Simulation summary

Formula	System	Theory	Remark	E_slab+ads − E_slab − E_ads,free [eV]
pyrrole adsorbed on α-cristobalite SiO2(101) with 2.4 OSiMe3 and 2.4 OH per nm²	non-dissociative adsorption, θ = 0.61 nm⁻²	HSE06-D3//r2SCAN+rVV10	not checked against measurements; one of several forms of this termination	-0.66
RuO₄ adsorption on chlorinated monoclinic HfO₂(1̄11) bearing 2.3 μ1-Cl and 6.9 μ2-Cl per nm²	non-dissociative adsorption, θ = 0.76 nm⁻²	HSE06-D3//r2SCAN+rVV10	not checked against measurements	-0.47